* bare tetragonal W2N(001), of the β-Mo2N type, etch step HF(g) → F (on 1 W) + H (on 1 N) (HF splitting its H-F bond, starting over W and N), surface unit cell of 1.46 nm²: r²SCAN+rVV10 (remark: not checked against measurements; the surface is metastable, as it has a lower form) transition-state energy (relative to the separated reactants) -0.42 eV, reverse barrier 1.42 eV
* N_Si in the vicinity of the Si3N4/Si(001) interface, 2.1 Å from interface 1 on the Si side: HISS (remark: one site in one model; shallow levels aren't counted; includes a wider rearrangement of the stack) stable charge with the Fermi level at the VBM of Si 1 e, stable charge with the Fermi level at the CBM of Si -2 e
* gas-phase dissociative electron attachment e⁻ + MoCl(NCMe)2 → Mo(NCMe)2⁻ + Cl, NCMe: acetonitrile: CCSD(T)//ωB97X-D3(BJ) (remark: not checked against measurements; some of this molecule's thresholds have a large triples correction) thermochemical threshold energy at 0 K 3.41 eV
* amorphous InGaZnO_x (In/Ga/Zn molar ratio 2/1/1), O atom (bonded to 1 In, 2 Ga and 1 Zn at 1.85 to 2.29 Å), sample 8, generated by quenching, no defect introduced: HSE06 on r²SCAN geometries (remark: such values missed their lab check; a learned potential made the glass) quadrupole coupling C_Q of ¹⁷O -3.18 MHz
* AlN, Li_Al-V_N pair, charge -2, spin 1/2, about Cs symmetry, nucleus: N with 4 Al at 1.88 to 1.90 Å, 1.9 Å from the atom with the most spin: PBEsol on HSE06 geometries (remark: the sign means little, as η is near 1) quadrupole coupling eQVzz/h of ¹⁴N 0.11 MHz
* Cu (space group Fm-3m, No. 225), ordered alloy with bismuth at a site fraction x = 1/16 on the copper sublattice, neutral Cu15Bi cell of space group Im-3m, uniaxial tension along [110], other stress components relaxed: r2SCAN strain energy (at 1% tensile strain) 0.4 meV/atom, strain energy (at 2.5% tensile strain) 2.3 meV/atom, strain energy (at 5% tensile strain) 7.6 meV/atom, strain energy (at 6.2% tensile strain) 10.8 meV/atom, strain energy (at 6.9% tensile strain) 12.4 meV/atom, strain energy (at 7.5% tensile strain) 13.9 meV/atom
* decomposition of chemisorbed or physisorbed HfH(NH2)Cl to surface-bound Hf(NH2)Cl and H on Hf/N-terminated HfN(100): optB88-vdW//rev-vdW-DF2 (remark: the same calculation in rev-vdW-DF2 missed its lab check) activation barrier from the adsorbed reactant 0.69 eV
* a-InZnO (In:Zn = 1:2), Zn atom (bonded to 4 O; 3.94 Å from the defect) at an O vacancy holding two H (charge 0; as two H on metals; the missing O was bonded to 2 In and 1 Zn; nearest metals Zn at 1.8 Å, In at 1.9 Å, In at 2.4 Å, In at 3.1 Å and Zn at 3.6 Å): r2SCAN (remark: such values missed their lab check; a learned potential made the glass; the sign means little, as η is near 1) quadrupole coupling C_Q of ⁶⁷Zn -25.1 MHz, field-gradient asymmetry η 0.92
* MgF2(110) slab, ligand transfer F* + BCl3 → Cl* + BFCl2, which hands Cl to a top Mg atom (originally bonded to 5 F; already with 1 Cl in place of as many F), surface unit cell of 1.58 nm²: r²SCAN+rVV10 Cl-Mg distance at the transition state (a bond that the reaction forms) 2.62 Å, B-F distance at the transition state (a bond that the reaction forms) 1.39 Å, B-Cl distance at the transition state (a bond that the reaction breaks) 2.56 Å, F-Mg distance at the transition state (a bond that the reaction breaks, shorter of two) 2.21 Å, F-Mg distance at the transition state (a bond that the reaction breaks, longer of two) 3.09 Å, lower bound on the transition state's imaginary frequency 98 cm-1
* an extra B atom in amorphous Ta75Si25, relaxed from the largest voids, mean over sites: RPBE on r²SCAN geometries (remark: the same calculation in r2SCAN missed its lab check; a learned potential made the glass; single hops understate the barrier to diffusion) barrier of the easiest single hop 1.30 eV, solution energy at the easiest hop's saddle (against bulk B) 0.67 eV
* B1-phase AlN with Sr occupying 8.33% and Ge occupying 8.33% of cation sites, fully relaxed, single Al40Sr4Ge4N48 SQS: LDA (remark: not checked against measurements) lattice constant a 4.148 Å
* W(110), with half a layer of O in threefold hollows (2×1), surface W atom (bonded to O and 10 W, and to N of the adsorbate; 1.0 Å below the adsorbate-free surface's top heavy atom) beside the adsorbed product of the step SiMe3(NMe2) → SiMe3* + NMe2*, coverage 0.88 per nm²: r²SCAN+rVV10 (remark: the product may have lower forms) bond length W-O 2.08 Å, shortest bond length W-W 2.62 Å, longest bond length W-W 3.24 Å, bond length W-N (to the adsorbate) 2.16 Å
* fluorinated monoclinic HfO2(001), with 7.6 bridging F per nm², then modified (added HF: 5.7 per nm²), recoil ejection of H2O from the surface, 1.552 eV center-of-mass recoil of H2O along the outward normal, with its O atom 0.31 Å below the highest atom and 1 O-Hf bond to the substrate, cell area 1.06 nm², T = 0 K, one trajectory: r²SCAN molecular dynamics (remark: may be off, as the trajectory didn't conserve energy well) greatest force pulling the H2O back 1.09 eV/Å, rise of the H2O at the greatest force 0.46 Å, angle of its flight from the normal (as the H2O comes clear) 8 degrees, kinetic energy of its lateral motion (as the H2O comes clear) 0.01 eV, kinetic energy of its rotation and vibration (as the H2O comes clear) 0.00 eV, kinetic energy of the slab (as the H2O comes clear) 0.22 eV
* hexagonal La2O3 (space group P-3m1, No. 164), Y_La defect, charge +1, spin 1/2, about C1 symmetry, nucleus: La with 7 O at 2.33 to 2.80 Å, 2.8 Å from the atom with the most spin: DD-PBE0 on HSE06 geometries net spin on the atom (in its Voronoi cell) -0.005 electrons
* amorphous InGaZnO_x (In/Ga/Zn molar ratio 2/1/2), O atom (bonded to 3 In and 1 Zn; 2.82 Å from the defect) at an O vacancy holding two H (charge +2; as one H on metal and a hydroxyl; the missing O was bonded to 3 In and 1 Zn; nearest metals Zn at 1.9 Å, In at 2.1 Å, In at 2.2 Å, Ga at 3.7 Å and In at 3.8 Å): LAK on r²SCAN geometries (remark: such values missed their lab check; a learned potential made the glass) quadrupole coupling C_Q of ¹⁷O -3.12 MHz
* amorphous InGaZnO_x (In/Ga/Zn molar ratio 1/1/4), Zn atom (neighbours O at 1.89, 1.92 and 2.05 Å; nearest metal Ga at 2.87 Å; 2.05 Å from the defect) at an O vacancy with one H 2.5 Å away (charge 0; as H on metal; the missing O was bonded to 1 In, 1 Ga and 2 Zn; the metals nearest to the vacant site are Ga at 1.8 Å, Zn at 2.1 Å, In at 2.4 Å, Zn at 2.5 Å and Ga at 3.3 Å): r2SCAN (remark: a learned potential made the glass; this form is never the stable one in HSE06) net s spin on the atom (in its PAW sphere) 0.013 electrons, net p spin on the atom (in its PAW sphere) 0.032 electrons, net d spin on the atom (in its PAW sphere) 0.017 electrons
* Mo (space group Im-3m, No. 229), Cu_Mo + C_i defect complex, 108-site supercell, pair separation 1.89 Å, 4 common host neighbors, C coordinated by 5 Mo: RPBE on rescaled r²SCAN geometries (remark: not checked against measurements; the interaction reaches far, so further shells and periodic images may matter) binding energy (positive if they attract) 0.629 eV
* zinc blende AlN with Mg on 25% of the cation sites and Sn on 25% of the cation sites, stress-free, one quasi-random Al24Mg12Sn12N48 cell: r²SCAN+rVV10 effective coordination number of N 3.8, mean bond length of N 1.969 Å
* a-InGaO (In:Ga = 2:1), Ga atom (bonded to 5 O; 2.46 Å from the defect) at an O vacancy holding one H (charge +1; as H on metal; the missing O was bonded to 2 In and 2 Ga; nearest metals Ga at 2.0 Å, In at 2.0 Å, In at 2.2 Å, Ga at 2.5 Å and Ga at 3.7 Å): HSE06 on r²SCAN geometries (remark: such values missed their lab check; a learned potential made the glass) quadrupole coupling C_Q of ⁷¹Ga 19.2 MHz
* amorphous In-Ga-Zn oxide (In:Ga:Zn = 1:2:1), 9 O atoms (those within 4 Å of the defect) at an O vacancy (charge +2; the missing O was bonded to 1 In, 1 Ga and 1 Zn; nearest metals In at 2.1 Å, Zn at 2.3 Å, Ga at 2.6 Å, Ga at 3.7 Å and Ga at 3.9 Å): r2SCAN (remark: not checked against measurements; a learned potential made the glass; without the cell's charged background, about 0.2 eV higher per unit of positive charge) mean initial-state O 1s binding-energy shift (relative to the same atoms without the defect) 0.28 eV
* amorphous SiO2 with 4.1 OH per nm², reaction O-H* + O-Ta(NMe2)4* → (O)2Ta(NMe2)3* + HNMe2 (later ligand exchange; following O-H* + Ta(NMe2)5 → O-Ta(NMe2)4* + HNMe2; the grafted Ta is bonded to one O of the surface), 1.45 nm² cell: HSE06-D3(BJ)//r²SCAN+rVV10 (remark: r2SCAN+rVV10 missed its lab check on barriers; one patch of a glass that a learned potential made; the saddle may be that of another motion) activation barrier 0.36 eV, reverse barrier (from the adsorbed products) 1.05 eV, overall barrier (largest rise from any state to a later one, desorption included) 0.80 eV
* HfZrO4 (space group Pc, No. 7), Sr_Hf-Y_Hf pair, polar orthorhombic phase, Hf and Zr in alternate (001) planes, charge 0, spin 1/2, about C1 symmetry, nucleus: Zr with 7 O at 2.06 to 2.23 Å, 2.13 Å from the atom with the most spin: r²SCAN on HSE06 geometries (remark: a lower, rearranged state exists; the isotropic part is numerically unsure by about 3 MHz; the isotropic part lacks core polarization; in a test radical the isotropic part was over 25% off the all-electron value) isotropic ⁹¹Zr hyperfine coupling a 11.4 MHz
* α-Al2O3, C_Al-La_Al pair, charge +2, spin 1/2, about C1 symmetry, nucleus: Al with 6 O at 1.80 to 1.98 Å, 1.85 Å from the atom with the most spin: DD-PBE0 on HSE06 geometries (remark: the isotropic part lacks core polarization) isotropic ²⁷Al hyperfine coupling a -29.6 MHz, axial ²⁷Al hyperfine coupling b (A∥ = a + 2b) -0.51 MHz
* Si-Si bond cleavage in Si(OH)3-SiH(SiH3)2 (a cluster model of silicon) by HF2⁻ in aqueous solution, 3 additional explicit water molecules, 1 M etchant, associative mechanism: PBE0-D3(BJ)/SMD//B3LYP-D4 (remark: this method missed its lab check) Gibbs energy of the reactant complex relative to the separated reactants (25 °C) 5.6 kJ/mol, Gibbs energy of the first transition state relative to the separated reactants (Si-F forms, 25 °C) 50.5 kJ/mol, Gibbs energy of the first intermediate relative to the separated reactants (adduct, 25 °C) 28.2 kJ/mol, Gibbs energy of the second transition state relative to the separated reactants (Si-Si breaks, 25 °C) 48.6 kJ/mol, Gibbs energy of the second intermediate relative to the separated reactants (with the bond broken and a new group on the center, 25 °C) 6.9 kJ/mol, Gibbs energy of the third transition state relative to the separated reactants (H transfer, 25 °C) 19.3 kJ/mol